Calculations on the surface reaction CH₂NH₂_ads → CH₂_ads + NH₂_ads over Ru(0001) with RPBE//rev-vdW-DF2 (remark: not checked against measurements) yield a reaction energy for separately adsorbed reactants and products of -0.35 eV.

Calculations on the reaction C2H5* + O* → CH3CH* + OH* on Mo(110) with optB88-vdW//rev-vdW-DF2 (remark: not checked against measurements) yield a reaction energy for separately adsorbed reactants and products of 0.79 eV.